Compound; Case; Functional; Remark; Result
Ga-Zn-O in the amorphous phase (Ga:Zn at. ratio 1:5); "O atom (bonded to 1 Ga and 3 Zn; 2.61 Å from the defect) at an O vacancy holding one H (charge +1; as H on metal; the missing O was bonded to 1 Ga and 3 Zn; nearest metals Zn at 1.5 Å, Zn at 2.1 Å, Zn at 2.1 Å, Ga at 2.4 Å and Zn at 3.4 Å)"; r2SCAN; "such values missed their lab check; a learned potential made the glass"; "nuclear quadrupole coupling constant C_Q of ¹⁷O -2.98 MHz; asymmetry ηQ of the quadrupole coupling tensor 0.76"
amorphous multicomponent oxide with In, Ga and Zn cations in a mole ratio of 2:1:1; O atom (bonded to 3 In and 1 Zn at 2.01 to 2.27 Å), defect-free quenched configuration #4; r2SCAN; "such values missed their lab check; a learned potential made the glass"; "nuclear quadrupole coupling constant C_Q of ¹⁷O 1.21 MHz; asymmetry ηQ of the quadrupole coupling tensor 0.86"
amorphous multicomponent oxide with In, Ga and Zn cations in a mole ratio of 4:1:1; "O atom (bonded to 2 In and 2 Zn; 2.66 Å from the defect) at an O vacancy holding one H (charge +1; as H on metal; the missing O was bonded to 2 In, 1 Ga and 1 Zn; nearest metals Ga at 2.0 Å, Zn at 2.2 Å, In at 2.4 Å, In at 2.6 Å and In at 2.8 Å)"; HSE06 on r2SCAN geometries; "such values missed their lab check; a learned potential made the glass"; nuclear quadrupole coupling constant C_Q of ¹⁷O 3.11 MHz
a-InGaZnO4; "O atom (bonded to 1 In and 2 Ga; 3.43 Å from the defect) at interstitial H (charge +1; as a hydroxyl; nearest metals Ga at 2.5 Å, Zn at 2.5 Å, Zn at 2.7 Å, Ga at 2.8 Å and Ga at 3.0 Å)"; HSE06 on r2SCAN geometries; "such values missed their lab check; a learned potential made the glass; includes a lasting rearrangement of the glass"; nuclear quadrupole coupling constant C_Q of ¹⁷O 5.81 MHz